First-principles data

1. single lead atom on the (111) face of gold: transition-state theory on PBEsol with r2SCAN+rVV10's prefactor (remark: the same calculation in r2SCAN+rVV10 missed its lab check on barriers; only a scale, as the barrier is under 3 kT) rate per path of hopping in the easiest direction (250 °C) 1.1e+11 s⁻¹, rate per path of hopping in the easiest direction (400 °C) 1.9e+11 s⁻¹
2. monoclinic HfO2 (P21/c), Y on Hf's site next to interstitial H, net spin 1 μB at charge -1 and 0 μB at charge -2, in a metastable form at charge -1: DD-r2SCAN (remark: one charge is never the lowest (negative U); the pair isn't bound at some charges; such values missed their lab check) vertical emission energy if radiative (electron capture at charge -1) 1.15 eV, vertical photoionization energy (electron release from charge -2) 5.03 eV
3. AlN (aluminium nitride), Y(Al)–O(N) complex, charge 0, spin 1/2, about C1 symmetry, nucleus: Y with 4 N at 2.14 to 2.92 Å and 1 O at 2.22 Å, part of the defect, 2.99 Å from the atom with the most spin: DD-PBE0 on HSE06 geometries (remark: this charge is never the stable one) net spin on the atom (in its Voronoi cell) 0.229 electrons
4. alpha-aluminium oxide (R-3c), Zn(Al)–F(O) complex, charge -1, spin 1/2, about C1 symmetry, nucleus: O with 4 Al at 1.85 to 2.02 Å, 3.1 Å from the atom with the most spin: r2SCAN on HSE06 geometries (remark: this charge is never the stable one) quadrupole coupling eQVzz/h of ¹⁷O 2.50 MHz, net spin on the atom (in its Voronoi cell) 0.071 electrons
5. Si0.5Ge0.5(100) with coadsorbed OH (on every dimer Si) and H (on every dimer Ge) in an alternating-side pattern along the row, etch step (*GeH)(*Si)2Si(OH) + HF(g) → (*GeH)(*Si)2SiF + H2O(g) (HF replacing OH), central Si, starting bonds to O/Si/Si/Ge = 1.66/2.35/2.36/2.47 Å, dissociation of the 1.66 Å bond, 1.22 nm² per cell: HSE06-D3(BJ)//r2SCAN+rVV10 (remark: r2SCAN+rVV10 missed its lab check on barriers; one random arrangement of the alloy) activation barrier (from the adsorbed state) 1.21 eV, transition-state energy (relative to the separated reactants) 0.57 eV, reverse barrier (from the adsorbed products) 1.33 eV
6. O vacancy near the interface of orthorhombic HfO2(100) on amorphous SiO2, interface 2, 5.7 Å deep in orthorhombic HfO2, Hf coordination 3: DFT (r2SCAN) (remark: one site in one model; a nearby site is lower; a lower state of another sort isn't counted; the same calculation in HSE06 missed its lab check) effective correlation energy U (charge +1) 0.46 eV
7. Mg3CdTe4 (P-43m), As on Mg's site, an ordered alloy, with the pure elements as reservoirs: hybrid DFT (HSE06) (remark: not checked against measurements) formation energy with Fermi level in mid gap 3.48 eV, most stable charge with Fermi level in mid gap 1 e, formation energy with Fermi level at valence band top (charge +1) 2.10 eV, formation energy with Fermi level at valence band top (charge 0) 3.75 eV, formation energy with Fermi level at valence band top (charge -1) 5.81 eV, formation energy with Fermi level at valence band top (charge -2) 8.54 eV
8. interstitial Si near the interface of HfO2/SiO2 on Si(001), 0.4 Å into the amorphous SiO2 from interface 2, the first interface of SiO2 with HfO2, bonded to 3 O + 1 Si at charge +2, bonded to 3 O + 1 Si at charge 0, Fermi level at the VBM of Si, against Si: HISS (remark: one site in one model; includes a wider rearrangement of the stack; not converged with the cell's size; not checked against measurements) formation energy (charge +2) -0.66 eV